DFT results

According to OFR2, the neutral O self-interstitial in BaTl₂Cr₂O₈ (R3̄m) (26-site supercell) has a net spin moment of the cell of 2 μB and a largest spin moment on one atom of 1.256 μB.
At the rMGGAC level, a substitutional Pb impurity at the Al site (site 2 of 3) in GaAl₅P₆ (R3) (on 1 of 20 sublattice sites) shows a net spin moment of the cell of 0.998 μB and a largest spin moment on one atom of 0.136 μB.
At the WC level, P substituting for O (next to 1 Te) in γ-TeO2 (P212121) (1 in 16) shows a net spin moment of the cell of 1 μB and a largest spin moment on one atom of 0.306 μB.
According to r2SCAN, a substitutional Nb impurity at the La site (site 1 of 2) in bixbyite La₂O₃ (on 1 of 16 sublattice sites) (remark: doubtful: the moment doesn't fit the electron count, so bands are partly filled on this k-mesh) has a net spin moment of the cell of 1.035 μB and a largest spin moment on one atom of 0.537 μB.